First-principles data

Q: What does the study of doping limits (r²SCAN, against HSE06's band edges) give for Al3In2Cu5O10 [C2/m]?
A: The p-type doping limit above the VBM is -0.55 eV and the depth of the n-type pinning level below the bottom of the conduction band is 1.57 eV.

Q: What does the study of doping limits (r²SCAN+rVV10, against HSE06's band edges) give for Si9Se2 [P-4m2]?
A: The p-type doping limit above the VBM is -1.07 eV and the depth of the n-type pinning level below the bottom of the conduction band is -0.63 eV.

Task: estimate the the study of doping limits (r²SCAN, against HSE06's band edges) result for BeSc2S4 [Pnma].
Answer: p-type doping limit above the VBM 0.32 eV and depth of the n-type pinning level below the bottom of the conduction band 0.14 eV

Task: estimate the the study of doping limits (r²SCAN+rVV10, against HSE06's band edges) result for SnGe4Si3 [P-43m].
Answer: p-type doping limit above the VBM -1.55 eV and depth of the n-type pinning level below the bottom of the conduction band -0.65 eV